Computed values

Compound	Space group	System	Method	Remark	Result
wurtzite gallium(III) nitride	P6₃mc	Ga-site Ca, total spin moment of 1 μB in the 0 charge state and 0 μB in the -1 charge state	HISS + one-dimensional multiphonon theory with HSE06 coupling	from an extrapolated curve; near or past the s-wave limit, so it only shows fast capture; such values missed their lab check badly, and real capture can be far faster	direct MPE hole capture cross section at 300 K (initial charge -1) 3.3e-13 cm²
monoclinic hafnium dioxide	P2₁/c	Hf-site Mn, total spin moment of 4 μB in the +1 charge state and 3 μB in the 0 charge state	r2SCAN + one-dimensional multiphonon theory with HSE06 coupling	the spin is unsure; one charge would lose its carrier to a band; the host also self-traps holes; from an extrapolated curve; other routes probably dominate; such values missed their lab check badly, and real capture can be far faster	direct MPE hole capture cross section at 300 K (initial charge 0) 1.4e-20 cm²
4H-silicon carbide	P6₃mc	Si-site Re, k configuration on the Si sublattice, M(q = +1) = 2 μ_B, M(q = 0) = 1 μ_B	HISS + one-dimensional multiphonon theory with HSE06 coupling	from an extrapolated curve; other routes probably dominate; depends on where the coupling is taken; such values missed their lab check badly, and real capture can be far faster	electron capture cross section by direct multiphonon emission at 300 K for the defect in charge state +1 1.4e-20 cm²
β-silicon nitride	-	Au at an interstitial site, total spin moment of 1 μB in the 0 charge state and 0 μB in the -1 charge state	DD-r2SCAN + one-dimensional multiphonon theory with HSE06 coupling	such values missed their lab check badly, and real capture can be far faster	electron capture cross section by direct multiphonon emission at 300 K for the defect in charge state 0 2.4e-23 cm²
IGZO	P2/m	N at an interstitial site, cation-ordered structure, total magnetic moment 0 μB for q = +3 and 1 μB for q = +2	HISS + one-dimensional multiphonon theory with HSE06 coupling	an unsure charge correction; the repulsion is overstated; such values missed their lab check badly, and real capture can be far faster	direct MPE hole capture cross section at 300 K (initial charge +2) 7.4e-22 cm²